Calculated properties

According to r²SCAN, SiGe4 in R-3m (at 4.5 GPa) has a volume of 21.1 Å³/atom.
At the PBEsol+DMFT level, NiPd₃PtFe₅ in P4mm (-1.5% biaxial strain in the (100) plane) shows a largest lasting moment of a d shell in the paramagnet of 2.654 μB and a largest instantaneous moment of a d shell of 2.838 μB.